formula & space group & method & bulk modulus B [GPa] \\
\hline
intermetallic Zr$_5$Sn & Cmmm, No. 65 & PBEsol & 104 \\
monoclinic wolframite ScNbO$_4$ & - & r²SCAN & 179 \\
AlGa$_3$Se$_4$Te$_2$ & Cm, No. 8 & PET-MAD-S 1.6+D3(BJ) (machine-learned potential) & 32 \\
PbCdSTe & Cm, No. 8 & PET-MAD-S 1.6 (machine-learned potential) & 52 \\
Rb3AuCl2 & Immm & PET-OMAD-S (machine-learned potential) & 13 \\
CaRh$_3$GaGe (calcium rhodium gallium germanide) & P$\bar{6}$m2, No. 187 & PET-MAD-S 1.6 (machine-learned potential) & 139 \\
BaCaW2O8 & I-4 & r²SCAN & 71 \\
HfTi$_2$MoN$_4$ (hafnium titanium molybdenum nitride) & P3m1, No. 156 & PBEsol & 301 \\